r2SCAN+rVV10 run on antiperovskite La3AlN [Pm-3m] finished: states at the Fermi level = 0.46 per eV per atom